| Crystal | System | Method | Remark | Result |
|---|---|---|---|---|
| the aqueous oxidation of the Si-Sn bond of SiF3-SnH3 (a cluster model of SiGeSn) by H2O2 | 3 further explicit waters, etchant at 1 mol/L, multistep oxidation | ωB97M-V/SMD//B3LYP-D4 | this method missed its lab check; a lower path may exist | gas-phase electronic contribution to the activation free energy at 25 °C 69.8 kJ/mol; contribution of implicit solvation to the free energy of activation at 25 °C -65.7 kJ/mol; ZPE part of the Gibbs barrier (25 °C) 1.6 kJ/mol; thermal contribution to the activation enthalpy (excluding zero-point energy) at 25 °C -4.4 kJ/mol |
| oxidation of the Si-Si bond in the silicon cluster model Si(SiH3)3-SiH3 by aqueous H2O2/HCl | +3 explicit H2O, [preassociated etchant] = 1 M, one-step oxidation | ωB97M-V/SMD//B3LYP-D4 | this method missed its lab check | gas-phase electronic contribution to the activation free energy at 25 °C 118.8 kJ/mol; contribution of implicit solvation to the free energy of activation at 25 °C -45.0 kJ/mol; ZPE part of the Gibbs barrier (25 °C) -1.6 kJ/mol; thermal contribution to the activation enthalpy (excluding zero-point energy) at 25 °C -0.5 kJ/mol; −TΔS‡ at 25 °C 56.1 kJ/mol |
| Si-H bond cleavage in SiH(SiH3)2-H (Si cluster model) by aqueous HF | cluster-continuum, 1 added explicit waters, etchant at 1 M, direct pathway without adduct intermediate | ωB97M-V/SMD//B3LYP-D4 | this method missed its lab check | gas-phase electronic contribution to the activation free energy at 25 °C 182.3 kJ/mol; contribution of implicit solvation to the free energy of activation at 25 °C -76.5 kJ/mol; ZPE part of the Gibbs barrier (25 °C) 1.3 kJ/mol; thermal contribution to the activation enthalpy (excluding zero-point energy) at 25 °C 0.7 kJ/mol; −TΔS‡ at 25 °C 38.7 kJ/mol |
| HBr attack on a GaCl2(H2O)-NH2 cluster representing GaN with Ga–N bond rupture in aqueous medium | explicit solvation by 3 extra waters, 1 molar etchant in preassociated form, bond from metal to entering group formed first | ωB97M-V/SMD//B3LYP-D4 | this method missed its lab check; the metal has fewer neighbors than in many solids, so may react far more easily than its film; the metal may hold too few waters; ωB97M-V's barriers on metals are below measured ones | gas-phase electronic contribution to the activation free energy at 25 °C 32.0 kJ/mol; contribution of implicit solvation to the free energy of activation at 25 °C 21.0 kJ/mol; thermal contribution to the activation enthalpy (excluding zero-point energy) at 25 °C -0.7 kJ/mol; −TΔS‡ at 25 °C 2.7 kJ/mol |